DFT results

Task: estimate the r2SCAN+rVV10 result for CsHg₅Cl₁₁ (C2/m, No. 12).
Answer: ρ_calc 5.38 g/cc, energy above the lowest-energy combination of other phases -6 meV per atom and crystal binding energy relative to isolated atoms 2.16 eV atom⁻¹

Task: estimate the r2SCAN result for Sr3Hg2 (P4/mbm).
Answer: ρ_calc 6.07 g/cc, energy above the lowest-energy combination of other phases 3 meV per atom, crystal binding energy relative to isolated atoms 1.74 eV atom⁻¹ and DOS(EF) 0.80 per eV per atom

Task: estimate the r2SCAN result for ScZr₃ (P6₃/mmc, No. 194).
Answer: ρ_calc 5.61 g/cc, energy above the lowest-energy combination of other phases 7 meV per atom, crystal binding energy relative to isolated atoms 5.28 eV atom⁻¹ and DOS(EF) 0.70 per eV per atom

Task: estimate the r2SCAN result for Ca₃MgPt₈ (R3m, No. 160).
Answer: ρ_calc 12.92 g/cc, energy above the lowest-energy combination of other phases 27 meV per atom, crystal binding energy relative to isolated atoms 5.36 eV atom⁻¹ and DOS(EF) 0.61 per eV per atom

Task: estimate the optB86b-vdW result for Sb₂TeSe₂ (R3m, No. 160).
Answer: ρ_calc 6.08 g/cc and energy above the lowest-energy combination of other phases -2 meV per atom

Task: estimate the r2SCAN+rVV10 result for Pr₃GeCl₃ (I4₁32, No. 214).
Answer: ρ_calc 4.95 g/cc, energy above the lowest-energy combination of other phases -32 meV per atom and DOS(EF) 0.30 per eV per atom

Task: estimate the r2SCAN result for HfNbCu (P4/nmm).
Answer: ρ_calc 10.82 g/cc, energy above the lowest-energy combination of other phases 21 meV per atom, crystal binding energy relative to isolated atoms 5.66 eV atom⁻¹ and DOS(EF) 0.77 per eV per atom

Q: What does r2SCAN give for Ru₃Ga (P4/mmm, No. 123)?
A: The ρ_calc is 11.43 g/cc, the energy above the lowest-energy combination of other phases is 117 meV per atom, the crystal binding energy relative to isolated atoms is 5.47 eV atom⁻¹ and the DOS(EF) is 0.70 per eV per atom.

Task: estimate the r2SCAN+U result for melilite-type K₂CoV₂O₇.
Answer: ρ_calc 2.92 g/cc and energy above the lowest-energy combination of other phases -29 meV per atom

Q: What does r2SCAN give for TiNb₂Mo (Immm, No. 71)?
A: The ρ_calc is 8.02 g/cc, the energy above the lowest-energy combination of other phases is 16 meV per atom, the crystal binding energy relative to isolated atoms is 5.85 eV atom⁻¹ and the DOS(EF) is 1.09 per eV per atom.

Q: What does r2SCAN give for Ca5FeSi6O18 (P-1)?
A: The ρ_calc is 3.08 g/cc, the energy above the lowest-energy combination of other phases is 12 meV per atom and the crystal binding energy relative to isolated atoms is 6.26 eV atom⁻¹.

Task: estimate the r2SCAN result for Ag₁₆PbMg₇O₃₂ (I-4, No. 82).
Answer: ρ_calc 6.68 g/cc, energy above the lowest-energy combination of other phases 89 meV per atom, crystal binding energy relative to isolated atoms 3.50 eV atom⁻¹ and DOS(EF) 0.26 per eV per atom